Calculated properties

According to r2SCAN, ZrCuSi2 (I4/mmm) has a nearest-neighbour Cu–Si distance of 2.38 Å, a distance between nearest silicon atoms of 2.63 Å and a nearest-neighbour Zr–Si distance of 2.78 Å.
According to r2SCAN, indium oxide fluoride (InOF) (Fddd) has a nearest-neighbour In–F distance of 2.14 Å and a nearest-neighbour In–O distance of 2.15 Å.
At the r2SCAN+rVV10 level, Ba6PS3Cl2 (C2/m) shows a nearest-neighbour Ba–S distance of 3.13 Å, a nearest-neighbour Ba–P distance of 3.17 Å and a nearest-neighbour Ba–Cl distance of 3.27 Å.
At the r2SCAN level, Sr2Ni5Si4 (C2/m) shows a nearest-neighbour Ni–Si distance of 2.20 Å, a distance between nearest nickel atoms of 2.41 Å and a nearest-neighbour Sr–Si distance of 3.21 Å.
According to r2SCAN+rVV10, LuTeAt (Pmmn) has a nearest-neighbour Lu–Te distance of 3.00 Å and a nearest-neighbour Lu–At distance of 3.07 Å.
At the r2SCAN level, Sr2Au4InSi3 (P-4m2) shows a nearest-neighbour Au–Si distance of 2.45 Å, a nearest-neighbour Au–In distance of 2.73 Å and a nearest-neighbour Sr–Au distance of 3.35 Å.
At the r2SCAN level, Ti2VMo5 (I4/mmm) shows a distance between nearest molybdenum atoms of 2.71 Å, a nearest-neighbour Ti–Mo distance of 2.71 Å and a nearest-neighbour V–Mo distance of 2.71 Å.
According to r2SCAN, Ag2AuSiS4 (I-42m) has a nearest-neighbour Si–S distance of 2.13 Å, a nearest-neighbour Au–S distance of 2.50 Å and a nearest-neighbour Ag–S distance of 2.53 Å.
According to r2SCAN+rVV10, C11H10BrN3O (P-1) has a nearest-neighbour C–H distance of 1.08 Å, a nearest-neighbour C–O distance of 1.23 Å, a distance between nearest nitrogen atoms of 1.29 Å, a nearest-neighbour C–N distance of 1.35 Å, a distance between nearest carbon atoms of 1.39 Å and a nearest-neighbour C–Br distance of 1.90 Å.
At the r2SCAN level, Li8As2Po (Immm) shows a distance between nearest lithium atoms of 2.54 Å, a nearest-neighbour Li–As distance of 2.61 Å and a nearest-neighbour Li–Po distance of 2.87 Å.
According to r2SCAN+U+rVV10, Cd3MnBr8 (R-3m) has a nearest-neighbour Mn–Br distance of 2.71 Å and a nearest-neighbour Cd–Br distance of 2.77 Å.
According to r2SCAN+rVV10, Cs2Cu2GeBr6 (C2/m) has a nearest-neighbour Cu–Br distance of 2.35 Å, a nearest-neighbour Ge–Br distance of 2.77 Å and a nearest-neighbour Cs–Br distance of 3.71 Å.
According to r2SCAN, Zr4Ni (P-1) has a nearest-neighbour Zr–Ni distance of 2.53 Å and a distance between nearest zirconium atoms of 2.86 Å.
According to r2SCAN+rVV10, AuMo6Te6 (C2) has a distance between nearest molybdenum atoms of 2.63 Å, a nearest-neighbour Au–Te distance of 2.74 Å and a nearest-neighbour Mo–Te distance of 2.77 Å.
According to r2SCAN, ZrFe2BC (Cmcm) has a nearest-neighbour Fe–C distance of 1.84 Å, a nearest-neighbour Fe–B distance of 2.14 Å and a nearest-neighbour Zr–C distance of 2.37 Å.
According to r2SCAN, Sc4TiPt5 (P4/mmm) has a nearest-neighbour Ti–Pt distance of 2.72 Å and a nearest-neighbour Sc–Pt distance of 2.83 Å.